First-principles data

Co4SiGe(010) surface in P2_1/m, #11, film thickness 7.4 Å | DFT-LDA | net magnetic moment μ 0.5 Bohr magnetons per atom